DFT results

When a Mo_i center in rhombohedral barium metatitanate in No. 160 is calculated with r²SCAN (remark: this charge state isn't settled), the QTAIM charge of the Mo atom with the defect in the 0 charge state is 0.95 e.
We ran LAK on r2SCAN geometries on an O atom (bonded to 3 In and 1 Zn; 2.94 Å from the defect) at an O vacancy (charge 0; the missing O was bonded to 2 In and 2 Zn; nearest metals In at 1.7 Å, In at 2.0 Å, Zn at 2.1 Å, Zn at 2.5 Å and In at 3.6 Å) in amorphous In-Zn oxide (In:Zn = 1:1) (remark: such values missed their lab check; a learned potential made the glass) and found that its electric quadrupole coupling constant C_Q of the O-17 nucleus is -2.41 MHz.
When K_i–Zr_Si in alpha-quartz silicon(IV) oxide in No. 154 (charge 0, spin 1/2, about C1 symmetry, nucleus: Si with 4 O at 1.58 to 1.63 Å, 3.23 Å from the atom with the most spin) is calculated with HSE06 (remark: this charge is never the stable one; the isotropic part lacks core polarization), the ²⁹Si isotropic hyperfine coupling constant is -5.07 MHz and the anisotropic HF interaction constant b for ²⁹Si (defined by A∥ = a + 2b) is -0.59 MHz.
When the etch step (*N)2(*NH)SiCl + HF(g) → (*N)2SiClF + *NH2 (HF breaking the Si-N back bond (to *NH)) on Cl/NH-terminated β-Si3N4(0001) (6.0 Cl/nm², 6.0 NH/nm²) (supercell cross-section 1.50 nm²) is calculated with rev-vdW-DF2//r2SCAN+rVV10 (remark: not checked against measurements; other bonds change too), the product energy relative to the separated reactants at the best site found is 1.24 eV.
We ran HSE06 ΔSCF on r2SCAN+rVV10 geometries on a Cl atom (in BCl2; bonded to B, and to Si of the surface) of reacted BCl3 (split into BCl2 (on C and Si) and Cl (on Si)) on unterminated 4H-SiC(11-20) surface (surface coverage 0.93 nm⁻²) (remark: its lab check passed, but had no case like this; other products may be lower) and found that its Cl 2p3/2 binding energy (referenced to the vacuum level of the adsorbate-free surface, calibrated to one measured line) is 206.30 eV.
We ran r²SCAN on Au_i in amorphous Cu50Zr50 (relaxation started from the biggest holes in the network, averaged over sites) (remark: this method missed its lab check; a learned potential made the glass; other atoms move most in some hops; single hops understate the barrier to diffusion) and found that its smallest single-jump activation barrier is 0.94 eV.
We ran DD-PBE0 on HSE06 geometries on Sr_Zr–C_O in m-zirconium(IV) oxide (charge +1, spin 1/2, on the O site with 3 Zr at a mean 2.09 Å, about C1 symmetry, nucleus: Zr with 7 O at 2.02 to 2.42 Å and 1 C at 2.77 Å, 2.77 Å from the atom with the most spin) (remark: this charge is never the stable one) and found that its quadrupole interaction constant eQV_zz/h for zirconium-91 is -37.8 MHz and its spin density integrated over the atom's Voronoi cell is 0.034 electrons.
When a Ni_Ti center in rutile titanium(IV) oxide (net charge +2, S = 1 spin state, roughly Cs-symmetric) is calculated with r2SCAN on HSE06 geometries (remark: a lower, rearranged state exists; the ground state is unsure), the total spin population on the Ni atoms is 0.03 electrons, the total spin population on the O atoms is 2.08 electrons and the total spin population on the Ti atoms is -0.12 electrons.
We ran PBEsol on HSE06 geometries on Zr_Hf–Ti_Hf in monoclinic hafnium(IV) oxide in No. 14 (charge +1, spin 1/2, about C1 symmetry, nucleus: O with 1 Zr at 2.03 Å and 2 Hf at 2.07 to 2.15 Å, 2.75 Å from the atom with the most spin) and found that its a_iso(¹⁷O) is -4.69 MHz, its anisotropic part b of the ¹⁷O hyperfine interaction (A∥ = a_iso + 2b) is -9.10 MHz, its quadrupolar coupling constant χ of oxygen-17 is 1.02 MHz and its spin density integrated over the atom's Voronoi cell is 0.058 electrons.
We ran DD-PBE0 on HSE06 geometries on N_O–Hf_Al in θ-aluminum(III) oxide in No. 12 (charge -1, spin 1/2, on the Al site with 6 O at a mean 1.93 Å and the O site with 4 Al at a mean 1.93 Å, about Cs symmetry, nucleus: Al with 4 O at 1.75 to 1.80 Å, 2.98 Å from the atom with the most spin, mean of 2 alike) and found that its aluminum-27 nuclear quadrupole coupling eQV_zz/h is -5.60 MHz and its spin density integrated over the atom's Voronoi cell is 0.117 electrons.
When the conversion of Sc(OH)2(NHScF(OH)(H2O))(H2O) into ScF(OH)(OOH)(H2O) and Sc(OH)2(NH2)(H2O) by reaction with H2O2 in water (undissociated species, c = 1 mol/L, pure H2O as implicit solvent only) is calculated with LC-ωPBE-D3(BJ)/SMD//B3LYP-D4 (remark: checked against only a few measurements), the ΔG at 25 °C is -57.8 kJ mol⁻¹.
We ran optB88-vdW//rev-vdW-DF2 on the conversion of surface-bound N2H4 to surface-bound NH2NH and one H adatom on Ir(111) with acac preadsorbed at an areal density of 3.1 nm⁻² (1.61 nm² cell, acac: acetylacetonate) (remark: the same calculation in rev-vdW-DF2 missed its lab check on clean surfaces' barriers; the layer has a lower arrangement that the search missed; the barrier may be too high, as the path starts above the reactants' lowest state; the search may have missed a lower arrangement of the layer; the clean surface's cell may differ in width) and found that its difference in gas-referenced transition-state energy between the covered and clean surfaces (covered − clean) is 0.49 eV.